Computed values

Q: What does r2SCAN meta-GGA give for V_{Si}^{×} (site 1 of 5) in Zr2Ti6Si7Ge in Cm (calculated in a cell of 32 atoms)?
A: The density of states within about 0.4 eV of the Fermi energy is 0.498 states/eV per atom.

Task: estimate the MS2 result for rutile VO2 in P42/mnm.
Answer: density of states within about 0.4 eV of the Fermi energy 0.386 states/eV per atom, spin polarisation of the electronic states near the Fermi level 99.61 % and highest spin moment of any atom 1.098 μ_B

Task: estimate the DFT-LDA result for PtBiSb in P213.
Answer: density of states within about 0.4 eV of the Fermi energy 0.307 states/eV per atom

Task: estimate the r2SCAN meta-GGA result for B_{i}^{×} in Sr3Zn8Ga3 in C2/m (calculated in a cell of 28 atoms).
Answer: density of states within about 0.4 eV of the Fermi energy 0.376 states/eV per atom

Q: What does DFT (PBEsol) give for Y_{La} in Mg2LaAg in F-43m (substituted fraction x = 1/8)?
A: The density of states within about 0.4 eV of the Fermi energy is 0.596 states/eV per atom.

Task: estimate the HSE06 hybrid DFT result for Na_{Sr} (site 2 of 2) in Sr2CuSi in R3m (substituted fraction x = 1/26).
Answer: density of states within about 0.4 eV of the Fermi energy 0.521 states/eV per atom

Q: What does vdW-DF-cx give for AgInSeTe in R3m?
A: The density of states within about 0.4 eV of the Fermi energy is 0.285 states/eV per atom.

Task: estimate the HSE06 hybrid DFT result for Ge_{Al} (next to 6 Al and 8 Ru) in Ru3AuAl4 in Pmmm (substituted fraction x = 1/16).
Answer: density of states within about 0.4 eV of the Fermi energy 0.135 states/eV per atom

Q: What does r2SCAN meta-GGA give for H_{i}^{×} in YPtZnAl2 in I4mm (calculated in a cell of 25 atoms)?
A: The density of states within about 0.4 eV of the Fermi energy is 0.432 states/eV per atom.

Task: estimate the DFT (PBEsol) result for V_{N}^{×} (site 1 of 2) in Zr3W3N4 in C2 (calculated in a cell of 30 atoms).
Answer: density of states within about 0.4 eV of the Fermi energy 0.439 states/eV per atom

Task: estimate the r²SCAN+SOC result for UWN4 in P4/mmm.
Answer: density of states within about 0.4 eV of the Fermi energy 0.340 states/eV per atom

Q: What does r²SCAN-L give for La_{Sc} in Sc4Ir7Ge6 in Im-3m (substituted fraction x = 1/8)?
A: The density of states within about 0.4 eV of the Fermi energy is 0.392 states/eV per atom.